Calculated properties

1. 30 nm of Ge with 4×10²⁰ cm⁻³ Ga on 1×10¹⁶ cm⁻³ P, after 0.003 s at 850 °C: VASP (LDA) active dopant at the surface 38.1 10¹⁹ cm⁻³